1. Rb2Ni2PuS4 in C2/m: DFT (r2SCAN) ω<sub>p</sub> 1.07 eV, Fermi-surface rms average of v<sub>F</sub> 1.68 ×10⁵ m/s, interconnect figure of merit ρλ 81.7 ×10⁻¹⁶ Ω m², minimum unscreened plasma frequency 0.08 eV, largest intraband plasma frequency 1.50 eV, figure of merit ρλ along the optimal transport axis 44.0 ×10⁻¹⁶ Ω m²
2. ordered Rb<sub>0.5</sub>Na<sub>0.5</sub>Tl<sub>2</sub> in #191: DFT (r2SCAN) ω<sub>p</sub> 3.56 eV, Fermi-surface rms average of v<sub>F</sub> 5.86 ×10⁵ m/s, interconnect figure of merit ρλ 23.9 ×10⁻¹⁶ Ω m², minimum unscreened plasma frequency 1.91 eV, largest intraband plasma frequency 4.14 eV, figure of merit ρλ along the optimal transport axis 18.0 ×10⁻¹⁶ Ω m²
3. SrIn<sub>5</sub>Al in #123: DFT (r2SCAN) ω<sub>p</sub> 6.23 eV, Fermi-surface rms average of v<sub>F</sub> 10.3 ×10⁵ m/s, interconnect figure of merit ρλ 14.1 ×10⁻¹⁶ Ω m², minimum unscreened plasma frequency 6.03 eV, largest intraband plasma frequency 6.34 eV, figure of merit ρλ along the optimal transport axis 14.0 ×10⁻¹⁶ Ω m²
4. CaZrZn<sub>17</sub> in #160: DFT (r2SCAN) ω<sub>p</sub> 3.76 eV, Fermi-surface rms average of v<sub>F</sub> 6.09 ×10⁵ m/s, interconnect figure of merit ρλ 22.3 ×10⁻¹⁶ Ω m², minimum unscreened plasma frequency 3.75 eV, largest intraband plasma frequency 3.80 eV, figure of merit ρλ along the optimal transport axis 22.1 ×10⁻¹⁶ Ω m²